Calculated properties

Within r2SCAN+rVV10, the etch step (*O)3SiF + PF5(g) → (*O)2SiF2 + *OPF4 (PF5 breaking the Si-O back bond) on α-cristobalite SiO2(101) with 4.9 single silanols per nm² (1.63 nm² cell) (remark: not checked against measurements) is found to have an adsorption energy of the pre-reaction complex (negative if exothermic) of -0.32 eV, an E_rxn (product minus isolated reactants) of 0.40 eV and a net energy change from non-interacting reactants to product at the preferred site among those tested of 0.32 eV.
Within HSE06-D3(BJ)//r2SCAN+rVV10, the reaction SiH2Cl2(g) → SiH2Cl* + Cl* (dissociative adsorption) at neighbouring atoms of two dimers in one row (bare Si and bare Si) on otherwise hydrogen-covered silicon (001)-(2×1) surface (2.36 nm² cell) (remark: not checked against measurements) is found to have a precursor-state adsorption energy before reaction (negative = bound) of -0.54 eV and an energy change on going from the separated reactants to the product of -2.74 eV.